First-principles data

clean silicon (100) surface with p(2×2) dimer buckling, band of the umbrella of CH3 bonded to Si (3 modes per cell) at the reacting site after the step SiMe3Cl → SiMe3* + Cl*, 1.2 nm² surface cell by r2SCAN+rVV10 (remark: the product may have lower forms) => ω_harm (intensity-weighted mean) 1250 cm-1, harmonic frequency with H replaced by D 988 cm-1
corundum (aluminium oxide), Oᵢ, charge +1, spin 1/2, about C1 symmetry, nucleus: O with 1 O at 1.33 Å and 1 Al at 1.76 Å, part of the defect and with the most spin by HSE06 => a_iso(¹⁷O) -41.3 MHz, ¹⁷O anisotropic hfi parameter (A∥ − a)/2 -105 MHz, ¹⁷O quadrupole coupling constant 16.1 MHz, asymmetry parameter η 0.74, net spin within the atom's Voronoi cell 0.568 electrons, s-projected spin magnetization within the atom's PAW sphere 0.009 electrons
OH-covered Cu₂O(100) (5.6 bridging OH per nm²), a model for native Cu oxide, reaction Hf(NMe2)4 → Hf(NMe2)3* + NMe2* (Hf(NMe2)4 = tetrakis(dimethylamido)hafnium) at a full inhibitor layer of acetic acid (bound by AcOH + OH* → C2H3O2* + H2O; 5.6 per nm²), surface cell area 1.43 nm² by optB88-vdW//r2SCAN+rVV10 (remark: not checked against measurements; a surface atom is drawn up, over an unknown barrier; from a constrained structure, not a true saddle; its electronic state is in doubt) => E_TS relative to the separated reactants 1.62 eV, E_a from the adsorbed state 2.24 eV
pyridine molecule adsorbed on bare Ir(111), adsorbed as the whole molecule, 0.98 per square nanometre by r2SCAN+rVV10 => min. d(C–Ir), adsorbate C to surface Ir 2.17 Å, min. d(N–Ir), adsorbate N to surface Ir 2.14 Å, largest C-C bond length change, adsorbed minus free molecule 0.087 Å, largest adsorption-induced change in C-N bond length 0.065 Å
InGaZnO₄ (indium gallium zinc oxide) (P2/m, No. 10), (Vac_{O} + Vac_{Zn}) complex, no cation disorder, O site with first shell of 2 Ga + 2 Zn at mean distance 1.99 Å, net spin moment 1 μB in charge state +1 and 0 μB in charge state 0 by HISS (remark: one charge is never the lowest (negative U); this method missed its lab check) => trap level E_t − E_v (+1/0) 1.10 eV, trap depth E_c − E_t (+1/0) 2.94 eV
(0001) face of graphite, one impact of a neutral 5 eV Ar atom, incidence angle 45° from the surface normal, impact parameters 2.00 and 1.01 Å to two top-layer C atoms, slab at 0 K, depth measured from the topmost host atom, positive inward by r2SCAN molecular dynamics (remark: the total energy wasn't well conserved; one trajectory, not a mean) => projectile kinetic energy at 80.6 fs 2.57 eV, projectile kinetic energy at 98.8 fs 2.72 eV, projectile kinetic energy at 117 fs 2.79 eV, projectile kinetic energy at 135.2 fs 2.80 eV, projectile kinetic energy at 153.3 fs 2.80 eV
CH₃NH₂* decomposition to CH₂NH₂* + H* on the Si termination of C49-TiSi₂(021) in the a < c < b cell setting by harmonic transition-state theory on r2SCAN+rVV10//rev-vdW-DF2 (remark: the same calculation in rev-vdW-DF2 missed its lab check on barriers) => log10 of the forward rate coefficient in s⁻¹ at 200 °C 0.5, log10 of the forward rate coefficient in s⁻¹ at 300 °C 2.4, log10 of the forward rate coefficient in s⁻¹ at 400 °C 3.8, log10 of the reverse rate constant in s⁻¹ at 300 °C, per site at unit coverages -2.0, log10 of the probability of reaction per surface impingement from the gas at 300 °C -4.9
amorphous In-Ga oxide (In:Ga = 1:1), O atom (bonded to 1 In and 2 Ga; 3.46 Å from the defect) at an O vacancy holding one H (charge -1; as H on metal; the missing O was bonded to 3 In and 1 Ga; nearest metals Ga at 1.7 Å, In at 1.8 Å, In at 2.5 Å, Ga at 3.6 Å and Ga at 3.7 Å) by HSE06 on r2SCAN geometries (remark: such values missed their lab check; a learned potential made the glass; metals trap two of the electrons, and in HSE06 such forms are almost never as stable as charge +1) => ¹⁷O C_Q 4.91 MHz